TaNiGa intermetallic (space group P6₃/mmc) | r²SCAN | bulk modulus 200 GPa